| Formula | Space group | Case | Theory | Result |
|---|---|---|---|---|
| Fe<sub>5</sub>Co<sub>2</sub> (11-20) | No. 166 | - | r2SCAN+rVV10 | surface energy 2.99 J/m² |
| Li3Ta12O31 | Pm | - | r2SCAN | formation energy -2.98 eV per atom |
| lithium indium molybdate | No. 15 | - | DD-r2SCANH with spin-orbit coupling | theoretical band gap 5.05 eV |
| TlSc<sub>4</sub>N<sub>3</sub> | No. 194 | - | r2SCAN | shear modulus 102 GPa; Young's modulus 247 GPa |
| YCo<sub>2</sub>Ga<sub>3</sub> | No. 191 | - | r2SCAN | magnetic moment 0.00 μB per atom |
| Hg<sub>2</sub>ZnSe<sub>3</sub> | No. 44 | temperature: 300 | r2SCAN+rVV10 | share of the heat-carrying phonons' scattering that is by four-phonon collisions at 300 K by the Boltzmann equation in r2SCAN 45.6 %; free path beyond which half of the heat is carried at 300 K by the Boltzmann equation in r2SCAN 6.6 nm |
| NaLiZn<sub>3</sub>O<sub>4</sub> | No. 8 | - | DD-r2SCANH with spin-orbit coupling | excess of the least direct gap over the band gap by DD-r2SCANH 0.00 eV |
| Ta3MoSe8 | Pm | - | optB86b-vdW | formation energy -0.78 eV per atom |